Mg4IrAg3 [P4/mmm] by r²SCAN → minimum Mg–Ir interatomic distance 2.69 angstrom, minimum Mg–Ag interatomic distance 2.85 angstrom
USbSe4 [C2/m] by r2SCAN+rVV10 → principal component of the electric field gradient at the antimony site 5.92 ×10²¹ V/m², Sb quadrupolar asymmetry parameter η_Q 0.57, modulus of the antimony nuclear quadrupole coupling e²Qq/h 77.8 MHz, maximum antimony nuclear quadrupole resonance (NQR) frequency 22.1 MHz